Computed values

amorphous-phase InGaZnO<sub>4</sub>, hydroxyl's O at interstitial H (charge +1) by r²SCAN with half a core hole (remark: such values missed their lab check; a learned potential made the glass; some sites aren't minima in HSE06; some sites include a lasting rearrangement of the glass) -> site-to-site variation in the centroid shift of the oxygen K-edge absorption spectrum (1σ, 61 sites) 0.21 eV, defect-induced shift of the O K-edge XANES centroid for the same atom (mean of the 4 sites with 1 Ga + 1 Zn coordination) 1.23 eV, defect-induced shift of the O K-edge XANES centroid for the same atom (mean of the 7 sites with 1 Ga + 2 Zn coordination) 1.26 eV, defect-induced shift of the O K-edge XANES centroid for the same atom (mean of the 6 sites with 2 In + 1 Ga coordination) 1.37 eV, defect-induced shift of the O K-edge XANES centroid for the same atom (mean of the 4 sites with 2 In + 1 Zn coordination) 1.36 eV, shift of the centroid of the O K-edge absorption (relative to the same atom without the defect, mean over the 3 sites where it's bonded to 3 In) 1.41 eV
OH-terminated amorphous SiO<sub>2</sub> (4.1 OH nm⁻²), Si atom (in C2H6NSi; bonded to H, N and C, and to O of the surface) of the adsorbed product of the step O-SiH(NMe2)2* → O-SiH(NMeCH2)* + HNMe2 (earlier: SiH(NMe2)3 binds at O-H and loses NMe2 as HNMe2), coverage 0.69 per nm² by r²SCAN+rVV10 (remark: one small patch, and a learned potential made the glass; the surface is metastable, as it has a lower form; the product may have lower forms) -> Si-H bond distance 1.47 Å, Si-N bond distance 1.74 Å, Si-C bond distance 1.81 Å, Si(adsorbate)-O(surface) bond distance 1.61 Å, z coordinate relative to the highest non-hydrogen atom of the slab without adsorbate 0.2 Å
clean Ru(0001), tetrakis(ethylmethylamido)hafnium adsorbed on a full inhibitor layer of (dimethylamino)trimethylsilane (bound by SiMe3(NMe2) → SiC5H14N* + ½ H2; 1.9 per nm²), less one molecule per cell,, 1.57 nm² cell by transition-state theory on rev-vdW-DF2//r²SCAN+rVV10 (remark: not checked against measurements; the inhibitors move aside, over an unknown barrier; with estimated vibrations) -> Arrhenius parameter E<sub>a</sub> of molecular desorption at 250 °C 2.25 eV, common logarithm of k<sub>des</sub> in s⁻¹ for the molecularly adsorbed species leaving intact at 150 °C -3.0, common logarithm of k<sub>des</sub> in s⁻¹ for the molecularly adsorbed species leaving intact at 250 °C 2.2, common logarithm of k<sub>des</sub> in s⁻¹ for the molecularly adsorbed species leaving intact at 350 °C 5.6
slab of Si(111) whose top-layer atoms are each capped with one H, etch step (*Si)GeCl3 + HCl(g) → *SiH + GeCl4(g) (HCl breaking the last Ge-Si back bond), 1.15 nm² cell by HSE06-D3(BJ)//r²SCAN+rVV10 (remark: r2SCAN+rVV10 missed its lab check on barriers) -> activation barrier relative to the adsorbed reactants 2.56 eV, TS energy relative to isolated reactants 2.30 eV, reverse barrier from the adsorbed products 2.27 eV, effective activation energy E<sub>a</sub>,eff (largest rise from any state to any subsequent state, desorption included) 2.56 eV
Mo(110)-(2×1)-O (θ = 1/2, 3-fold hollow sites), surface Mo atom (bonded to O and 10 Mo, and to F of the adsorbate; 1.1 Å below the adsorbate-free surface's top heavy atom; one of 3 alike) beside intact adsorbed hexafluorobutadiene, coverage 0.89 per nm² by r²SCAN on r²SCAN+rVV10 geometries (remark: a bond of the surface opens) -> Mo Bader charge (ground state) 0.54 e, Q<sub>Bader</sub> of Mo (final state, incl. core-hole charge) 0.10 e, max–min spread in initial-state Mo 3d5/2 chemical shifts among like atoms 0.11 eV